{"compound": "In4NAs2Sb", "space_group": "P3m1", "method": "PET-MAD-S 1.6 (machine-learned potential)", "atomic volume [Å^3/atom]": 26.3}
{"compound": "triclinic C2ClNO", "space_group": "P-1", "system": "pressure: 3 GPa", "method": "r²SCAN+D3(BJ)", "remark": "without LO-TO splitting", "ω_max(Γ) [1/cm]": 2313}